Computed values

[HSE06 hybrid DFT] PdGa2I8 (C2/m): computed band gap = 1.85 eV
[r2SCAN meta-GGA] K3NbAs2 (Ibam): computed band gap = 0.14 eV
[HSE06 hybrid DFT] trigonal lithium iodide (LiI) (P3m1): computed band gap = 4.23 eV; vs expt.: LiI (rock salt, Fm-3m): band gap 6.1 eV (mostly low-temperature values)
[HSE06 hybrid DFT] La6NiBr10 (P-1): computed band gap = 0.41 eV
[r2SCAN+U] CrWF6 (C2/m): computed band gap = 2.21 eV
[GW (G0W0@r2SCAN)] Lu2HgF8 (Cm), start: r²SCAN: computed band gap = 6.68 eV
[HSE06 hybrid DFT] monoclinic SrCu2ThS4 (Pc): computed band gap = 2.41 eV
[r2SCAN+rVV10] Li4Mg3V2N6 (C2/m): computed band gap = 0.72 eV